First-principles data

According to WC, L21 SnFe₂Ti (110) (8.4 Å thin film) (remark: doubtful) has a density of electronic states g(E) within roughly 0.2 eV on either side of the Fermi level of 1.100 states/eV per atom.

According to PW91, Ni₂CoFe (space group Pmmm, no. 47) has a density of electronic states g(E) within roughly 0.2 eV on either side of the Fermi level of 0.814 states/eV per atom, a mean Fermi velocity ⟨vF⟩ of 3.213 10⁵ m/s, a spin polarisation in the vicinity of the Fermi level of -62.34 % and a max. atomic spin moment ms of 2.725 Bohr magnetons.

According to GGA-PBEsol, B2 RhFe (110) (space group Pm-3m, no. 221) (4.2 Å thin film) has a density of electronic states g(E) within roughly 0.2 eV on either side of the Fermi level of 0.851 states/eV per atom, a spin polarisation in the vicinity of the Fermi level of -40.62 % and a max. atomic spin moment ms of 3.163 Bohr magnetons.

At the GGA-PBE level, the (010) surface of SnPb2SiCGe3 (space group Amm2) (12.4 Å film) shows a density of electronic states g(E) within roughly 0.2 eV on either side of the Fermi level of 0.370 states/eV per atom.

According to PBE+D3(BJ), a sheet of VSnS4 (space group C2/m) (2 layers) has a density of electronic states g(E) within roughly 0.2 eV on either side of the Fermi level of 0.389 states/eV per atom, a spin polarisation in the vicinity of the Fermi level of 70.30 % and a max. atomic spin moment ms of 0.700 Bohr magnetons.

At the r²SCAN level, a (0001) slab of Li (thickness ≈ 10 Å, Sc substituted for the outermost Li) shows a density of electronic states g(E) within roughly 0.2 eV on either side of the Fermi level of 1.215 states/eV per atom.

According to LDA, NbTiN₂ (001) (space group I4₁/amd, no. 141) (6.4 Å thin film) has a density of electronic states g(E) within roughly 0.2 eV on either side of the Fermi level of 0.529 states/eV per atom.

At the WC level, GaPt₂Sb (100) (space group Pmn2₁, no. 31) (3.8 Å thin film) shows a density of electronic states g(E) within roughly 0.2 eV on either side of the Fermi level of 0.634 states/eV per atom.